| compound | space group | system | theory | remark | result |
|---|---|---|---|---|---|
| PbReF6 | R-3 | neutral F interstitial, 32-atom cell | DFT (r2SCAN) | - | total spin magnetic moment of the cell 11 μB; maximum local spin moment 1.633 μB |
| tetragonal BiOCl | #129 | neutral Cl vacancy, 24-atom cell | DFT-LDA | doubtful: the moment doesn't fit the electron count, so bands are partly filled on this k-mesh | total spin magnetic moment of the cell 0.679 μB; maximum local spin moment 0.027 μB |
| ZrTiSnS<sub>6</sub> | #156 | neutral Ti vacancy, 36-atom cell | BEEF-vdW | doubtful: the moment doesn't fit the electron count, so bands are partly filled on this k-mesh | total spin magnetic moment of the cell 0.667 μB; maximum local spin moment 0.092 μB |
| Mg<sub>5</sub>CuO<sub>6</sub> | #12 | Au substituting for Cu, 1 in 4 | HISS | doubtful: a missing or small moment may come from starting with too little spin, or none | total spin magnetic moment of the cell 2 μB |
| defect chalcopyrite HgAl<sub>2</sub>S<sub>4</sub> | - | Zn substituting for Al (site 2 of 2), 1 in 16 | r²SCAN+D3(BJ)-ATM | - | total spin magnetic moment of the cell 1 μB; maximum local spin moment 0.100 μB |
| hexagonal ZnIn<sub>2</sub>S<sub>4</sub> | #164 | Pb substituting for In (6-fold site), 1 in 12 | r²SCAN+rVV10 | doubtful | total spin magnetic moment of the cell 1 μB |
| In<sub>3</sub>AlAs<sub>2</sub>Sb<sub>2</sub> | #1 | neutral In vacancy (site 1 of 3), 32-atom cell | PBEsol+D3 | doubtful | total spin magnetic moment of the cell 0.000 μB; maximum local spin moment 0.000 μB |
| KSbP<sub>2</sub>O<sub>8</sub> | #148 | As substituting for O (4-fold site), 1 in 32 | TASK | - | total spin magnetic moment of the cell 1 μB; maximum local spin moment 0.424 μB |
| ZnIn2Se4 | - | Li substituting for Zn in a sheet, 1 in 4 | DFT (PBEsol) | doubtful: the moment doesn't fit the electron count, so bands are partly filled on this k-mesh | total spin magnetic moment of the cell 0.723 μB; maximum local spin moment 0.124 μB |
| SrNi<sub>2</sub>As<sub>2</sub>O<sub>8</sub> | #148 | Cl substituting for O (4-fold site), 1 in 32 | DFT (PBEsol) | - | total spin magnetic moment of the cell 15 μB; maximum local spin moment 1.565 μB |
| Rb<sub>2</sub>Sn<sub>2</sub>O<sub>3</sub> | #166 | Bi substituting for Sn, 12.5% Bi | AM05 | doubtful: the moment doesn't fit the electron count, so bands are partly filled on this k-mesh | total spin magnetic moment of the cell 0.893 μB; maximum local spin moment 0.358 μB |
| monoclinic Cu<sub>2</sub>SiS<sub>3</sub> | #9 | vanadium substituting for Si, 25% V | PBEsol+SOC | - | total spin magnetic moment of the cell 1.005 μB; maximum local spin moment 1.083 μB; magnitude of the largest atomic orbital magnetic moment 0.016 μB |
| TlGeVCl<sub>6</sub> | #149 | neutral interstitial H, 27-atom cell | WC | - | total spin magnetic moment of the cell 7 μB; maximum local spin moment 2.285 μB |
| Mn<sub>2</sub>InTaO<sub>6</sub> | #146 | Tl substituting for In, 1 in 4 | TM | - | total spin magnetic moment of the cell 0.001 μB; maximum local spin moment 4.404 μB |
| chalcopyrite-type CuPN<sub>2</sub> | - | Ni substituting for P, 1 in 8 | DFT (PBEsol) | doubtful: the moment doesn't fit the electron count, so bands are partly filled on this k-mesh | total spin magnetic moment of the cell 2.786 μB; maximum local spin moment 1.198 μB |
| La<sub>3</sub>NTe<sub>3</sub> | #12 | P substituting for Te (next to 5 La and 1 Te), 5.56% P | DFT (r2SCAN) | - | total spin magnetic moment of the cell 1 μB; maximum local spin moment 0.377 μB |